Q: What does r2SCAN+rVV10 give for the band of the Si-O stretch of OH bonded to Hf and Si (mixed with the motion of the slab's own bonds; one mode per cell) at the reacting site after the step O-HfCl3* + H2O → O-HfCl2(OH)* + HCl (earlier: HfCl4 binds at O-H and loses Cl as HCl) on hydroxylated (101) face of α-cristobalite SiO2 with 4.9 OH nm⁻² present as single silanols (computational cell 1.6 nm² in area) (remark: not checked against measurements; the product may have lower forms)?
A: The infrared intensity (per cell, field normal to the surface) is 40 km/mol.